First-principles data

* α-alumina (R-3c), complex formed by an yttrium atom occupying an aluminum lattice site and a missing aluminum atom, energetically preferred configuration in each charge state: hybrid DFT (HSE06) (remark: not checked against measurements) transition level above the valence band top at a hydrostatic volume change of -1.5% (-1/-3) 2.012 eV, transition level above the valence band top at a hydrostatic volume change of +1.5% (-1/-3) 1.917 eV, transition level above the valence band top at -2% biaxial strain in the (001) plane (-1/-3) 2.046 eV, transition level above the valence band top at +2% biaxial strain in the (001) plane (-1/-3) 1.690 eV, transition level above the valence band top at -1% strain under uniaxial stress along [100] in the most favourable orientation (-1/-3) 1.990 eV, transition level above the valence band top at +1% strain under uniaxial stress along [100] in the most favourable orientation (-1/-3) 1.935 eV
* a-InGaO (In:Ga = 1:1), O atom (bonded to 1 In and 2 Ga; 2.71 Å from the defect) at an O vacancy holding one H (charge -1; as H on metal; the missing O was bonded to 1 In and 2 Ga; nearest metals Ga at 1.6 Å, Ga at 1.6 Å, In at 2.3 Å, In at 3.4 Å and Ga at 3.6 Å): DFT (r2SCAN) (remark: such values missed their lab check; a learned potential made the glass; metals trap two of the electrons, and in HSE06 such forms are almost never as stable as charge +1) quadrupole coupling C_Q of ¹⁷O 3.97 MHz, field-gradient asymmetry η 0.52
* H-covered Ge(100)-p(2×1) with all dimers doubly occupied (one H per dimer Ge), surface Ge atom (bonded to 3 Ge, and to Zn of the adsorbate; 0.1 Å above the adsorbate-free surface's top heavy atom) beside the adsorbed product of the step Ge-H* + ZnEt2 → Ge-ZnEt* + C2H6, 0.78 nm⁻² coverage: r2SCAN+rVV10 (remark: the product may have lower forms) shortest bond length Ge-Ge 2.46 Å, longest bond length Ge-Ge 2.51 Å, bond length Ge-Zn (to the adsorbate) 2.36 Å
* formation of GeH3Br and GeBr(OH)2(GeH3) from Br2 and Ge(OH)2(GeH3)2 in aqueous solution, in pure water, 1 M undissociated molecules, continuum solvation only: LC-ωPBE-D3(BJ)/SMD//B3LYP-D4 (remark: checked against only a few measurements) Gibbs energy of reaction at 25 °C -252.6 kJ/mol
* nickel monoaluminide (Pm-3m), vanadium atom occupying an aluminum lattice site: DFT (r2SCAN) Bader charge of V 1.08 e, magnetic moment of V 0 μB, relaxation volume 1.0 Å³, shortest V-Ni distance 2.45 Å, shortest V-Al distance 2.87 Å
* wurtzite beryllium oxide (P6_3mc), complex formed by a missing oxygen atom and hydrogen in an interstitial position, charge -3, C1 symmetry, local vibrational mode: the highest of 3, mainly a stretch of Be-H: DFT (r2SCAN) share of the mode's kinetic energy (on the defect's H) 0.93, share of the mode's kinetic energy (on a Be 1.33 Å from the defect's H) 0.06, angle of the motion from the c axis (for the defect's H) 64 degrees
* rutile tin dioxide (P4_2/mnm), yttrium atom occupying a tin lattice site, charge +1, spin 1, about C2v symmetry, nucleus: Y with 6 O at 2.12 to 2.40 Å, part of the defect, 2.4 Å from the atom with the most spin: r2SCAN on HSE06 geometries net spin on the atom (in its Voronoi cell) -0.013 electrons
* Ni2Al3 (P-3m1), mode I cleavage on (10-10), D513 structure, cut between atomic planes 1.16 Å apart, with Al outermost on one side and Ni and Al on the other, reconstructed in a cell of 6.30 × 6.30 Å at 101°: DFT (r2SCAN) (remark: not checked against measurements) relaxed work of separation (both faces together, for the lowest structure found in r2SCAN) 3.86 J/m²
* ordered Ga0.125Al0.875N (Cm), argon in an interstitial position, alloy with ordered site occupancies: r2SCAN with HSE06 band edges (remark: the carriers may be the host's own; a lower state may be missing; a charge may not be stable; a further charge may be stable) highest stable charge 4 e
* the reaction SiI2* → SiI* + I* on Si/Ti-terminated Ti5Si3(0001): r2SCAN+rVV10//rev-vdW-DF2 (remark: not checked against measurements; run without spin, with rev-vdW-DF2's change with spin added; the program warned about an electronic state) reaction energy (each species adsorbed separately) -1.01 eV
* a Si vacancy near the interface of Si2N2O on Si(001), 3.5 Å into the Si from interface 2, at a site bonded to 4 Si, Fermi level at the VBM of Si, against Si: hybrid DFT (HSE06) (remark: one site in one model; includes a wider rearrangement of the stack; the carrier is trapped on other atoms nearby; not checked against measurements) formation energy (charge -1) 3.39 eV
* Si0.5Ge0.5(100)-(2×1), with one H on each dimer atom, then modified (added O: 3.3 per nm²), recoil ejection of SiH from the surface, kick along the outward normal to the group SiH as a whole, which has 1 Si-Ge and 2 Si-O bonds to the surface and whose Si lies 1.36 Å below the highest atom, 1.22 nm² cell at 0 K, one trajectory after a recoil of 15.58 eV: r2SCAN molecular dynamics greatest force pulling the SiH back 7.81 eV/Å, rise of the SiH at the greatest force 0.850 Å, angle of its flight from the normal (as the SiH comes clear) 56 degrees, kinetic energy of its lateral motion (as the SiH comes clear) 1.29 eV, kinetic energy of its rotation and vibration (as the SiH comes clear) 0.15 eV, kinetic energy of the slab (as the SiH comes clear) 2.87 eV
* gaseous MnCp(CO)2(NH3)⁺, doublet, cation of: amminedicarbonyl(cyclopentadienyl)manganese: ωB97X-D3(BJ) zero-point energy 3.876 eV
* amorphous Ga-Zn oxide (Ga:Zn = 5:1), Ga atom (bonded to 6 O at 1.89 to 2.19 Å) (the lower in coupling of 2 such), defect-free, quenched sample 6: r2SCAN with semicore states (remark: such values missed their lab check; a learned potential made the glass) quadrupole coupling C_Q of ⁷¹Ga -20.7 MHz
* Br-covered Si(100)-p(2×1) with all dimers doubly occupied (one Br per dimer Si), C atom (in C2H6In; bonded to 3 H and In; one of 2 alike) of reacted InMe3 (split into C2H6BrIn (with Br from the slab, with no bond to the surface) and CH3 (on Si)), 0.85 nm⁻² coverage: r2SCAN ΔSCF on r2SCAN+rVV10 geometries (remark: its lab check passed, but had no case like this; other products may be lower) core-level C 1s binding energy (from the vacuum level of the adsorbate-free surface, calibrated to one measured line) 288.54 eV
* amorphous Ga-Zn oxide (Ga:Zn = 1:5), O atom (bonded to 1 Ga and 2 Zn; 2.64 Å from the defect) at an O vacancy holding two H (charge 0; as two H on metals; the missing O was bonded to 1 Ga and 3 Zn; nearest metals Zn at 1.6 Å, Ga at 2.0 Å, Zn at 2.2 Å, Zn at 2.3 Å and Ga at 3.3 Å): DFT (r2SCAN) (remark: not checked against measurements; a learned potential made the glass; with the core hole its sign may differ) initial-state O 1s binding-energy shift (relative to its element's mean in the defect-free film) -0.25 eV, initial-state O 1s binding-energy shift (relative to the same atom without the defect) -0.09 eV
* non-crystalline In2O3, In atom (bonded to 5 O; to 6 O without the defect; 2.55 Å from the defect) at an O vacancy holding one H (charge +1; as H on metal; the missing O was bonded to 4 In; nearest metals In at 2.2 Å, In at 2.3 Å, In at 2.3 Å, In at 2.6 Å and In at 3.9 Å): DFT (r2SCAN) (remark: such values missed their lab check, which had only other elements; a learned potential made the glass) quadrupole coupling C_Q of ¹¹⁵In -279 MHz, field-gradient asymmetry η 0.83
* a-InGaZnO (In:Ga:Zn = 1:3:6), Zn atom (bonded to 4 O; 3.52 Å from the defect) at an O vacancy (charge +2; the missing O was bonded to 2 Ga and 2 Zn; nearest metals Zn at 2.1 Å, Ga at 2.5 Å, Zn at 2.5 Å, Ga at 3.3 Å and Ga at 3.3 Å): DFT (r2SCAN) (remark: such values missed their lab check; a learned potential made the glass; includes a lasting rearrangement of the glass) quadrupole coupling C_Q of ⁶⁷Zn 18.8 MHz, field-gradient asymmetry η 0.64
* gaseous SeMeCl, name: chloro(methyl)selenium: G0W0@ωB97X-D3(BJ)//ωB97X-D3(BJ) (remark: not checked against measurements) binding energy of occupied level 7 (counted from the highest, with levels of like energy grouped) 20.6 eV, binding energy of occupied level 8 (counted from the highest, with levels of like energy grouped) 23.9 eV, binding energy of occupied level 9 (counted from the highest, with levels of like energy grouped) 26.0 eV
* GeO2 layer on the (001) surface of germanium, Ge atom (bonded to 1 O at 1.80 Å and 2 Ge at 2.59 to 2.62 Å; 0.0 Å from the defect's centre; 0.3 Å into the Ge from the interface) at a Ge dangling bond (backed by two Ge and one O) (charge -1; 0.3 Å into the Ge from the interface) in a stack: r2SCAN ΔSCF on HSE06 geometries (remark: atoms' shifts narrowly missed their lab check; one small model of the interface) core-level Ge 2p binding-energy shift (relative to the same atom without the defect) -1.03 eV
* rock salt Al0.67Sc0.33N with Ca on 8.33% of the cation sites and Hf on 8.33% of the cation sites, stress-free, one quasi-random Al24Sc16Hf4Ca4N48 cell: HSE06 on r2SCAN+rVV10 geometries (remark: the same calculation in r2SCAN+rVV10 missed its lab check) energy relative to the wurtzite phase 65.5 meV per formula unit
* uncovered, distorted (100) face of TaN in its cubic phase, Sn atom (in ClSn; bonded to Cl, and to Ta of the surface) of reacted SnCl4 (split into Cl2Sn (on Ta) and 2 × Cl (on Ta)), 0.65 nm⁻² coverage: r2SCAN ΔSCF on r2SCAN+rVV10 geometries (remark: not checked against measurements; the thin slab distorts; the surface is metastable, as it has a lower form; the slab is probably too thin, so it may be 0.4 eV off; other products may be lower) core-level Sn 3d5/2 binding-energy shift (relative to Sn bonded to 4 Cl in gaseous SnCl4, after adding the adsorbate-free surface's work function) -6.05 eV, initial-state part of the Sn 3d5/2 shift (relative to Sn bonded to 4 Cl in gaseous SnCl4, after adding the adsorbate-free surface's work function) -3.31 eV, final-state (screening) part of the Sn 3d5/2 shift (relative to Sn bonded to 4 Cl in gaseous SnCl4, after adding the adsorbate-free surface's work function) -2.74 eV
* Si40C44H60 model of a-SiC:H at 42 at% H, reaction Si-C + H2S → Si-SH + H-C of one molecule with one Si-C bond, one scissile bond of 1.9 Å picked for a low-energy TS, attacked Si centre bearing 4 C, departing C bearing 4 Si at 84°, 104° and 136° to the scissile bond: r2SCAN+rVV10 (remark: not checked against measurements; the glass is a bond-switching model) energy of the molecule beside the bond before it reacts (relative to the free gas and the empty glass) 0.03 eV
* first intermediate in the aqueous cleavage of the Si-C bond of Si(OH)3-CH2Si(OH)3 (a cluster model of SiC or SiCO) by acid hydrolysis with H3O⁺, 3 further explicit waters, etchant at 1 mol/L, dissociative path; at this point: with the bond whole: ωB97M-V/SMD//B3LYP-D4 Si-C Wiberg bond order (bond to the leaving group) 0.44, intrinsic atomic orbital charge on the central Si 1.96 e, intrinsic atomic orbital charge on the leaving C -1.07 e
* wurtzite aluminum nitride, complex formed by a hafnium atom occupying an aluminum lattice site and a hafnium atom occupying an aluminum lattice site, charge 0, spin 1, about Cs symmetry, nucleus: Al with 4 N at 1.80 to 1.90 Å, 3.28 Å from the atom with the most spin: DD-PBE0 on HSE06 geometries (remark: the ground state is unsure) quadrupole coupling eQVzz/h of ²⁷Al 3.48 MHz, net spin on the atom (in its Voronoi cell) 0.020 electrons
* hydroxylated anatase TiO2(001) with 4.7 terminal OH/nm², reaction O-H* + O-Ti(OtBu)3* → (O)2Ti(OtBu)2* + tBuOH (later ligand exchange; following O-H* + Ti(OtBu)4 → O-Ti(OtBu)3* + tBuOH; the grafted Ti is bonded to one O and one OH of the surface), surface cell area 1.28 nm²: ωB97M-V//r2SCAN+rVV10 (remark: r2SCAN+rVV10 missed its lab check on barriers; the path ends above the lowest product, and the step's own rise may be far lower) overall barrier (largest rise from any state to a later one, desorption included) 1.53 eV
* initially clean Ag(100) after adsorption of 24.1 O atoms per nm², removal of one surface atom as AgO(g), surface unit cell of 1.33 nm²: r2SCAN+rVV10 (remark: not checked against measurements; a rebuilt layer, which a real surface needn't reach; an upper bound; the slab may be too thin) removal energy (at the easiest site found, with any ligands taken from the surface) 4.75 eV
* HfBr2/HfSi(210) adsorption system (Si-terminated surface, crystal axes chosen so that b < c < a): r2SCAN+rVV10//rev-vdW-DF2 (remark: the same calculation in rev-vdW-DF2 missed its lab check) formation energy (against Hf(s), HBr(g) and H2(g)) -4.44 eV
* a-InGaO (In:Ga = 3:1), O atom (neighbours Ga at 1.96 Å (which has 4 O), Ga at 1.97 Å (4 O), In at 2.17 Å (4 O); 2.24 Å from the defect) at an O vacancy (charge +2; the missing O was bonded to 3 In and 1 Ga; nearest metals Ga at 2.0 Å, In at 2.3 Å, In at 2.7 Å, In at 2.8 Å and In at 3.1 Å), broadened by 1 eV, energy scale aligned to the experimental peak of ZnO: r2SCAN with a full core hole (remark: such values missed their lab check; a learned potential made the glass) onset of the O K-edge absorption (where the cross-section reaches 0.25 Mb) 531.94 eV, centroid of the O K-edge absorption (over 528 to 548 eV) 538.17 eV, peak energy of the O K-edge absorption (1st of 3 peaks) 533.4 eV, peak energy of the O K-edge absorption (2nd of 3 peaks) 536.2 eV, peak energy of the O K-edge absorption (3rd of 3 peaks) 541.1 eV
* m-hafnium oxide, copper in an interstitial position, defect charge +1, conc. 1E20 cm-3, w/o free-carrier scattering, directional avg.: r2SCAN + T-matrix and Boltzmann transport (remark: this method missed its lab check on dopants that give free carriers; the defect's scattering is probably a little low; the host's anharmonic force constants fit less well than usual) lattice thermal conductivity at 300 K (with only the defect's force-constant change, as if it had no mass) 11.5 W/(m K)
* NiSi2 (Fm-3m), Au migration by the interstitial mechanism: optB86b-vdW on r2SCAN geometries (remark: not checked against measurements) migration barrier (in all three dimensions) 1.64 eV, solution energy at the highest saddle (against bulk Au) 4.91 eV
* Ga vacancy near the interface between Al2O3 and Ga-terminated GaAs(001), 6.1 Å into the GaAs from interface 1, the upper cation-terminated (001) face of GaAs against Al2O3, site bonded to 4 As: hybrid DFT (HSE06) (remark: one site in one model; a metastable level; the defect moves or rebonds away from this site; not converged with the cell's size; this method missed its lab check) vertical level above valence band of GaAs (charge 0 to +1) 0.50 eV, relaxation energy after the vertical transition (charge 0 to +1) 0.44 eV, mass-weighted displacement ΔQ between the charge states (+1/0) 5.0 amu^½ Å